First-principles data

Compound; Space group; Case; Functional; Calculated band gap [eV]
Zn3Pb2S3Te2; R3m; -; r2SCAN+SOC; 0.0
Mg4ZnCdS6; C2/m; at 15 GPa; DD-RSH-CAM; 3.4
Sn2Ni5Pt; I4/mmm; -; HSE06; 0.0
ZnC4H4Se4; C2; -; optB88-vdW; 1.8